orthorhombic NaClO₄ (space group Cmcm), compare: mixture / BEEF-vdW (remark: relaxed again to a volume 9% larger than its try's) / formation energy in BEEF-vdW: -0.537 eV per atom / spread of the formation energy over BEEF-vdW's ensemble: 0.102 eV per atom / spread of the energy above the mixture of its competing phases: 81 meV per atom / share of the ensemble in which it lies below the mixture of its competing phases: 1 %; vs experiment: formation enthalpy -383.3 kJ/mol (298 K)